First-principles data

anatase TiO2(101) fluorinated to 5.2 terminal and 5.2 bridging F per nm², surface Ti atom (bonded to 4 O and F, and to I of the adsorbate; 1.7 Å below the adsorbate-free surface's top heavy atom) beside reacted SiH2I2 (split into FH2ISi (with F from the slab, with no bond to the surface) and I (on Ti)), 0.86 nm⁻² coverage by HSE06 ΔSCF on r2SCAN+rVV10 geometries (remark: its lab check passed, but had no case like this; its calibration, in a metal, may not carry over; other products may be lower; less sure, as electrons probably drifted into a level that the hole pulls down; less sure for a transition metal in a compound) → Ti 2p3/2 core-level binding energy (CLBE, from the surface's pre-adsorption vacuum level, aligned to one measured peak) 465.04 eV
clean (001) face of TiSi2 in the C54 structure, surface Ti atom (bonded to 7 Si, and to N of the adsorbate; 0.2 Å above the adsorbate-free surface's top heavy atom; one of 2 alike) beside intact adsorbed Ta(NtBu)(NEt2)3, 0.64 nm⁻² coverage by RPBE ΔSCF on r2SCAN+rVV10 geometries (remark: its lab check passed, but had no case like this; the thin slab distorts; the surface is metastable, as it has a lower form; partly dissociated, with a bond stretched by over 18%; its calibration, in a metal, may not carry over; at best metastable, as a reacted form is lower; a bond of the surface opens) → BE(Ti 2p3/2) relative to the Fermi edge with single-line experimental calibration 454.07 eV